{"formula": "Hf3Ti3Ru4Ir2", "sg": "No. 123", "xc": "r2SCAN", "formation energy from the elements [eV per atom]": -0.84}
{"formula": "C2Br4", "sg": "P21/c", "case": "at 2 GPa", "xc": "B1WC", "theoretical band gap [eV]": 4.34}
{"formula": "GdNiGa4Ge2", "sg": "No. 166", "xc": "MACE-MPA-0 (machine-learned potential)", "remark": "without LO-TO splitting", "maximum zone-center phonon frequency (no LO-TO splitting) [1/cm]": 215}
{"formula": "C10H14O4Pt", "sg": "No. 2", "case": "at p = 4 GPa", "xc": "optB88-vdW", "remark": "doubtful", "hole effective mass mh* harmonically averaged over directions [mₑ]": 1.415}
{"formula": "Ta2Sn3Te10", "sg": "No. 164", "xc": "BEEF-vdW", "average DOS within approximately ±0.4 eV of the Fermi level [states/eV per atom]": 0.563}
{"formula": "YNiSn2", "sg": "No. 63", "xc": "MACE-MPA-0 (machine-learned potential)", "remark": "without LO-TO splitting", "maximum zone-center phonon frequency (no LO-TO splitting) [1/cm]": 263}
{"formula": "In2BiSe", "sg": "No. 166", "case": "lattice fixed to that of In2BiTe", "xc": "PBEsol", "average DOS within approximately ±0.2 eV of the Fermi level [states/eV per atom]": 0.459, "mean magnitude of the group velocity on the Fermi surface [10⁵ m/s]": 8.154}
{"formula": "NaBi2TaO6", "sg": "R3", "case": "R3 order with 100% unlike pairs", "xc": "HSE06", "volume per atom [Å³ per atom]": 14.5}